Computed values

- Pt₁₀TlInAsP [No. 25]: DFT (PBE) (remark: doubtful: it includes the strain energy of another functional's geometry) formation enthalpy -0.22 eV atom⁻¹
- IrPdSi₂ [No. 31]: DFT (PBEsol) formation enthalpy -0.72 eV atom⁻¹
- In₄GaSb₅ [No. 160]: SevenNet-l3i5 (machine-learned potential) formation enthalpy -0.11 eV atom⁻¹
- MgTaNbO6 [P-421m]: DFT (PBEsol) formation enthalpy -2.89 eV atom⁻¹